Computed values

Crystal & Space group & System & Theory & Remark & Surface energy [J/m2] \\
\hline
NiCoFe$_2$ (110) surface & P4/mmm & 6.2 Å thick film & MEAM (force field) & - & 2.12 \\
A-type Sc$_2$O$_3$ (0001) surface & - & 16.6 Å thick film & DFT (PBE) & doubtful: it includes the strain energy of another functional's geometry & 0.31 \\